Nb₃Al₄ [Immm]; SevenNet-0 (machine-learned potential) (remark: doubtful: it relaxed to a cell whose proportions differ from the given one's by over 8%); bulk modulus 125 GPa
Pb₃HgSSe₃ [Cm]; HSE; mean bond length between the Hg site and its 6 nearest neighbours 3.201 angstrom